Q: What does DFT-r2SCAN give for rhombohedral AlGa2Pd4Sc (space group R-3m)?
A: The absorptive part of the interband relative permittivity at 3 eV is 9.7 and the absorptive part of the interband relative permittivity at 5 eV is 7.1.

Q: What does DFT-r2SCAN give for orthorhombic Cu5Pd6Mg (space group Cmmm)?
A: The absorptive part of the interband relative permittivity at 0.5 eV is 20, the absorptive part of the interband relative permittivity at 0.75 eV is 20, the absorptive part of the interband relative permittivity at 1 eV is 20, the absorptive part of the interband relative permittivity at 1.25 eV is 28, the absorptive part of the interband relative permittivity at 1.5 eV is 30 and the absorptive part of the interband relative permittivity at 2 eV is 19.

Task: estimate the DFT-r2SCAN result for orthorhombic Ag6Pd6Ba (space group Immm).
Answer: absorptive part of the interband relative permittivity at 0.5 eV 61, absorptive part of the interband relative permittivity at 0.75 eV 54, absorptive part of the interband relative permittivity at 1 eV 33, absorptive part of the interband relative permittivity at 1.25 eV 21, absorptive part of the interband relative permittivity at 1.5 eV 17 and absorptive part of the interband relative permittivity at 2 eV 13

Task: estimate the DFT-r2SCAN result for tetragonal PtNi2Ta (space group I-4m2).
Answer: absorptive part of the interband relative permittivity at 0.5 eV 1.5, absorptive part of the interband relative permittivity at 0.75 eV 14, absorptive part of the interband relative permittivity at 1 eV 24, absorptive part of the interband relative permittivity at 1.25 eV 24, absorptive part of the interband relative permittivity at 1.5 eV 26 and absorptive part of the interband relative permittivity at 2 eV 27

Q: What does DFT-r2SCAN give for monoclinic ZnMg6Ba2 (space group C2/m)?
A: The absorptive part of the interband relative permittivity at 0.5 eV is 99, the absorptive part of the interband relative permittivity at 0.75 eV is 66, the absorptive part of the interband relative permittivity at 1 eV is 39, the absorptive part of the interband relative permittivity at 1.25 eV is 28, the absorptive part of the interband relative permittivity at 1.5 eV is 20 and the absorptive part of the interband relative permittivity at 2 eV is 13.

Task: estimate the DFT-r2SCAN result for tetragonal GaSc8S4 (space group I4/m).
Answer: absorptive part of the interband relative permittivity at 3 eV 8.7 and absorptive part of the interband relative permittivity at 5 eV 5.3

Q: What does DFT-r2SCAN give for cubic AlMgF6 (space group Fm-3m)?
A: The absorptive part of the interband relative permittivity at 0.5 eV is 3.2, the absorptive part of the interband relative permittivity at 0.75 eV is 1.9, the absorptive part of the interband relative permittivity at 1 eV is 0.36, the absorptive part of the interband relative permittivity at 1.25 eV is 0.19, the absorptive part of the interband relative permittivity at 1.5 eV is 0.05 and the absorptive part of the interband relative permittivity at 2 eV is 0.28.

Q: What does DFT-r2SCAN give for orthorhombic IrTaB3 (space group Cmcm)?
A: The absorptive part of the interband relative permittivity at 0.5 eV is 51, the absorptive part of the interband relative permittivity at 0.75 eV is 44, the absorptive part of the interband relative permittivity at 1 eV is 36, the absorptive part of the interband relative permittivity at 1.25 eV is 31, the absorptive part of the interband relative permittivity at 1.5 eV is 29 and the absorptive part of the interband relative permittivity at 2 eV is 21.

Q: What does DFT-r2SCAN give for tetragonal Cu5Sc4La (space group P4/mmm)?
A: The absorptive part of the interband relative permittivity at 0.5 eV is 107, the absorptive part of the interband relative permittivity at 0.75 eV is 44, the absorptive part of the interband relative permittivity at 1 eV is 23, the absorptive part of the interband relative permittivity at 1.25 eV is 11, the absorptive part of the interband relative permittivity at 1.5 eV is 8.8 and the absorptive part of the interband relative permittivity at 2 eV is 8.3.

Q: What does DFT-r2SCAN give for rhombohedral SnZnAg6Ba2 (space group R-3m)?
A: The absorptive part of the interband relative permittivity at 0.5 eV is 80, the absorptive part of the interband relative permittivity at 0.75 eV is 38, the absorptive part of the interband relative permittivity at 1 eV is 31, the absorptive part of the interband relative permittivity at 1.25 eV is 26, the absorptive part of the interband relative permittivity at 1.5 eV is 23 and the absorptive part of the interband relative permittivity at 2 eV is 13.

Task: estimate the DFT-r2SCAN result for tetragonal AlCuY2 (space group P4/mmm).
Answer: absorptive part of the interband relative permittivity at 0.5 eV 22, absorptive part of the interband relative permittivity at 0.75 eV 20, absorptive part of the interband relative permittivity at 1 eV 21, absorptive part of the interband relative permittivity at 1.25 eV 24, absorptive part of the interband relative permittivity at 1.5 eV 23 and absorptive part of the interband relative permittivity at 2 eV 20

Task: estimate the DFT-r2SCAN result for trigonal Ag2RhMg3 (space group P-3m1).
Answer: absorptive part of the interband relative permittivity at 3 eV 8.1 and absorptive part of the interband relative permittivity at 5 eV 3.3

Q: What does DFT-r2SCAN give for tetragonal Pt4Ni3Hf (space group I4/mmm)?
A: The absorptive part of the interband relative permittivity at 3 eV is 17 and the absorptive part of the interband relative permittivity at 5 eV is 8.0.

Task: estimate the DFT-r2SCAN result for Sc6GeAs2Se3 (space group C2/m).
Answer: absorptive part of the interband relative permittivity at 3 eV 8.9 and absorptive part of the interband relative permittivity at 5 eV 8.9

Task: estimate the DFT-r2SCAN result for tetragonal Sn2GaLa (space group P4/mmm).
Answer: absorptive part of the interband relative permittivity at 0.5 eV 126, absorptive part of the interband relative permittivity at 0.75 eV 82, absorptive part of the interband relative permittivity at 1 eV 54, absorptive part of the interband relative permittivity at 1.25 eV 46, absorptive part of the interband relative permittivity at 1.5 eV 36 and absorptive part of the interband relative permittivity at 2 eV 22

Task: estimate the DFT-r2SCAN result for orthorhombic CuSr2Si3 (space group Fmmm).
Answer: absorptive part of the interband relative permittivity at 0.5 eV 12, absorptive part of the interband relative permittivity at 0.75 eV 16, absorptive part of the interband relative permittivity at 1 eV 17, absorptive part of the interband relative permittivity at 1.25 eV 8.6, absorptive part of the interband relative permittivity at 1.5 eV 9.4 and absorptive part of the interband relative permittivity at 2 eV 11

Task: estimate the DFT-r2SCAN result for monoclinic Y4Ni2Ge4Bi (space group C2/m).
Answer: absorptive part of the interband relative permittivity at 0.5 eV 49, absorptive part of the interband relative permittivity at 0.75 eV 53, absorptive part of the interband relative permittivity at 1 eV 38, absorptive part of the interband relative permittivity at 1.25 eV 29, absorptive part of the interband relative permittivity at 1.5 eV 23 and absorptive part of the interband relative permittivity at 2 eV 19

Task: estimate the DFT-r2SCAN result for hexagonal Hf4SbAs2P (space group P-6m2).
Answer: absorptive part of the interband relative permittivity at 0.5 eV 61, absorptive part of the interband relative permittivity at 0.75 eV 44, absorptive part of the interband relative permittivity at 1 eV 38, absorptive part of the interband relative permittivity at 1.25 eV 33, absorptive part of the interband relative permittivity at 1.5 eV 29 and absorptive part of the interband relative permittivity at 2 eV 18

Q: What does DFT-r2SCAN give for orthorhombic Pd3CaAs (space group Imma)?
A: The absorptive part of the interband relative permittivity at 0.5 eV is 33, the absorptive part of the interband relative permittivity at 0.75 eV is 21, the absorptive part of the interband relative permittivity at 1 eV is 26, the absorptive part of the interband relative permittivity at 1.25 eV is 25, the absorptive part of the interband relative permittivity at 1.5 eV is 27 and the absorptive part of the interband relative permittivity at 2 eV is 17.

Q: What does DFT-r2SCAN give for Ca4Ir7As6 (space group Im-3m)?
A: The absorptive part of the interband relative permittivity at 3 eV is 15 and the absorptive part of the interband relative permittivity at 5 eV is 9.6.

Task: estimate the DFT-r2SCAN result for tetragonal AlBe4Np2Si3 (space group P-4m2).
Answer: absorptive part of the interband relative permittivity at 0.5 eV 48, absorptive part of the interband relative permittivity at 0.75 eV 38, absorptive part of the interband relative permittivity at 1 eV 29, absorptive part of the interband relative permittivity at 1.25 eV 26, absorptive part of the interband relative permittivity at 1.5 eV 23 and absorptive part of the interband relative permittivity at 2 eV 18

Task: estimate the DFT-r2SCAN result for RhPdGe (space group Pnma).
Answer: absorptive part of the interband relative permittivity at 0.5 eV 40, absorptive part of the interband relative permittivity at 0.75 eV 48, absorptive part of the interband relative permittivity at 1 eV 38, absorptive part of the interband relative permittivity at 1.25 eV 27, absorptive part of the interband relative permittivity at 1.5 eV 23 and absorptive part of the interband relative permittivity at 2 eV 21

Q: What does DFT-r2SCAN give for monoclinic Zn7Cu5 (space group C2/m)?
A: The absorptive part of the interband relative permittivity at 3 eV is 13 and the absorptive part of the interband relative permittivity at 5 eV is 5.2.

Q: What does DFT-r2SCAN give for orthorhombic Ag2Ca5Si2 (space group Cmce)?
A: The absorptive part of the interband relative permittivity at 3 eV is 8.2 and the absorptive part of the interband relative permittivity at 5 eV is 3.9.

Task: estimate the DFT-r2SCAN result for rhombohedral Au6PdBa2Si (space group R-3m).
Answer: absorptive part of the interband relative permittivity at 3 eV 8.4 and absorptive part of the interband relative permittivity at 5 eV 5.5

Q: What does DFT-r2SCAN give for SrMg3Cu (space group Pm-3m)?
A: The absorptive part of the interband relative permittivity at 3 eV is 8.1 and the absorptive part of the interband relative permittivity at 5 eV is 2.4.

Q: What does DFT-r2SCAN give for orthorhombic Zn4YSr2Si4 (space group Immm)?
A: The absorptive part of the interband relative permittivity at 0.5 eV is 16, the absorptive part of the interband relative permittivity at 0.75 eV is 12, the absorptive part of the interband relative permittivity at 1 eV is 14, the absorptive part of the interband relative permittivity at 1.25 eV is 15, the absorptive part of the interband relative permittivity at 1.5 eV is 12 and the absorptive part of the interband relative permittivity at 2 eV is 14.

Task: estimate the r2SCAN+rVV10 result for BaPdPtBi2 (space group P21/m).
Answer: absorptive part of the interband relative permittivity at 3 eV 9.8 and absorptive part of the interband relative permittivity at 5 eV 7.5

Q: What does DFT-r2SCAN give for tetragonal MgSc (space group P4/nmm)?
A: The absorptive part of the interband relative permittivity at 0.5 eV is 51, the absorptive part of the interband relative permittivity at 0.75 eV is 38, the absorptive part of the interband relative permittivity at 1 eV is 32, the absorptive part of the interband relative permittivity at 1.25 eV is 36, the absorptive part of the interband relative permittivity at 1.5 eV is 29 and the absorptive part of the interband relative permittivity at 2 eV is 19.

Task: estimate the DFT-r2SCAN result for cubic AuPt4Se8 (space group F-43m).
Answer: absorptive part of the interband relative permittivity at 3 eV 13 and absorptive part of the interband relative permittivity at 5 eV 5.3

Q: What does DFT-r2SCAN give for tetragonal Ni4MgP2 (space group P4_2/mnm)?
A: The absorptive part of the interband relative permittivity at 0.5 eV is 91, the absorptive part of the interband relative permittivity at 0.75 eV is 68, the absorptive part of the interband relative permittivity at 1 eV is 42, the absorptive part of the interband relative permittivity at 1.25 eV is 38, the absorptive part of the interband relative permittivity at 1.5 eV is 24 and the absorptive part of the interband relative permittivity at 2 eV is 15.

Task: estimate the DFT-r2SCAN result for La3CuZn2 (space group Cmmm).
Answer: absorptive part of the interband relative permittivity at 3 eV 8.1 and absorptive part of the interband relative permittivity at 5 eV 6.6